Calculated properties

α-cristobalite SiO2(101) surface with 4.9 single silanol groups per nm², band of the Si-O stretch of OH bonded to Si (2 modes per cell) at the reacting site before the step O-Ru(C5H5)* + H2O + H2O → O-Ru(OH)* + CpH + H2O (earlier: RuCp2 binds at O-H and loses Cp as CpH), simulation cell of 1.6 nm² by rev-vdW-DF2 (remark: not checked against measurements) → IIR per cell (E ⊥ surface) 100 km/mol